Calculations on Ruddlesden-Popper Sr3Ti2O7 with 2 Ba for Sr in 2 formula units (lowest arrangement found, stress-free, space group I4/mmm) with PBEsol (remark: not checked against measurements) yield a calculated bandgap energy of 1.9 eV.

Calculations on orthorhombic Pca2_1 HfO2:Ca (3.12% of cation sites) with compensating vacancies on 1.56% and additional uncompensated vacancies on 1.56% of the O sites (stress-free, one quasi-random Hf31CaO62 cell, uniform polarization reversal through the tetragonal structure) with HSE06 on r2SCAN+rVV10 geometries yield a calculated bandgap energy (at the transition state) of 2.6 eV.

Calculations on perovskite SrTiO3 ((110) film at +3% biaxial strain, space group Cc) with LDA (remark: not checked against measurements) yield a calculated bandgap energy of 2.1 eV.

With HSE06 on r2SCAN+rVV10 geometries, we obtain for rock salt AlN with Mg on 16.7% of the cation sites and V on 8.33% of the cation sites (stress-free, one quasi-random Al36Mg8V4N48 cell) (remark: this method missed its lab check) a calculated bandgap energy (counting any defect levels) of 1.5 eV.

With r2SCAN+rVV10, we obtain for the 180° domain wall on (21-30) in wurtzite ZnS (an IDB* with a kink every 2½ cells, whose step moves those kinks, at +4% biaxial strain across the polar axis) (remark: not checked against measurements; small changes of the gap are unreliable) a calculated bandgap energy (of a single domain, on the supercell's k-mesh) of 2.5 eV, a calculated bandgap energy (with the walls, on the supercell's k-mesh) of 2.5 eV, an E_VBM − E_VBM(single domain) of 0.02 eV and a CBM shift with respect to the single domain of 0.01 eV.

With PBEsol, we obtain for P42/nmc-phase ZrO2 with 1.56% O-site vacancies left uncompensated (stress-free, Zr32O63 cell) (remark: not checked against measurements) a calculated bandgap energy (counting any defect levels) of 1.2 eV.

Calculations on Pca2_1 Hf0.5Zr0.5O2:Mo with 12.5% Mo and 6.25% charge-compensating vacancies, both on the cation sublattice (stress-free, one quasi-random Zr14Hf12Mo4O64 cell, uniform polarization reversal with oxygen crossing the cation planes, through Pbcm) with HSE06 on r2SCAN+rVV10 geometries yield a calculated bandgap energy (at the transition state) of 2.5 eV.

With HSE06 on r2SCAN+rVV10 geometries, we obtain for the polar Pca2₁ phase of ZrO2 with 6.25 cat.% Sc and 6.25 cat.% Ta (stress-free, one quasi-random Zr28Sc2Ta2O64 cell, uniform polarization reversal with the polar and spacer layers swapping roles) (remark: another path to the same state is lower) a calculated bandgap energy (at the transition state) of 5.8 eV.

Calculations on wurtzite GaN with Be on 4.17% of the cation sites and O on 4.17% of the anion sites (stress-free, one quasi-random Ga46Be2N46O2 cell) with HSE06 (remark: this method missed its lab check) yield a calculated bandgap energy (counting any defect levels) of 3.3 eV.

With HSE06 on r2SCAN+rVV10 geometries, we obtain for ZrO2 (polar orthorhombic Pca2₁) doped with Cr on 12.5% of the cation sublattice and charge-balanced by vacancies on 3.12% of O sites (stress-free, one quasi-random Zr28Cr4O62 cell) (remark: not checked against measurements) a calculated bandgap energy (counting any defect levels) of 3.8 eV.

With HSE06 on r2SCAN+rVV10 geometries, we obtain for tetragonal (P42/nmc) Hf0.5Zr0.5O2 with Te on 12.5% of the cation sites (stress-free, one quasi-random Hf14Zr14Te4O64 cell) (remark: not checked against measurements; the tetragonal cell is distorted, and is tetragonal only on average) a calculated bandgap energy (counting any defect levels) of 4.4 eV.

Calculations on t-phase (P42/nmc) Hf0.5Zr0.5O2 with Al and Ce dopants on 6.25% and 3.12% of the cation sites and compensating vacancies on 1.56% of the O sublattice (stress-free, one quasi-random Zr15Hf14Al2CeO63 cell) with HSE06 on r2SCAN+rVV10 geometries (remark: not checked against measurements; the tetragonal cell is distorted, and is tetragonal only on average) yield a calculated bandgap energy (counting any defect levels) of 4.0 eV.

With HSE06 on r2SCAN+rVV10 geometries, we obtain for 1L-Ga2S3 (α-In2Se3 type) (at +4% biaxial strain, relaxed from a polar start, fourfold metal below and sixfold above) (remark: not checked against measurements) a calculated bandgap energy of 2.3 eV.

Calculations on GaN in the NaCl (B1) structure containing 25% yttrium on the metal sites (stress-free, one quasi-random Ga36Y12N48 cell) with HSE06 on r2SCAN+rVV10 geometries (remark: this method missed its lab check) yield a calculated bandgap energy (counting any defect levels) of 2.8 eV.

Calculations on the antipolar Pbca phase of ZrO2 with 12.5% of the cations replaced by Gd, another 6.25% by Ge and 3.12% of the O atoms removed for charge compensation (stress-free, one quasi-random Zr26Gd4Ge2O62 cell) with HSE06 on r2SCAN+rVV10 geometries (remark: not checked against measurements; 4f levels left out) yield a calculated bandgap energy (counting any defect levels) of 5.2 eV.

With PBEsol, we obtain for Mg:Hf0.5Zr0.5O2, tetragonal P42/nmc, 3.12% cation-site substitution with 1.56% compensating and 3.12% additional uncompensated O-site vacancies (stress-free, one quasi-random Zr16Hf15MgO61 cell) (remark: not checked against measurements; the tetragonal cell is distorted, and is tetragonal only on average) a calculated bandgap energy (counting any defect levels) of 0.8 eV.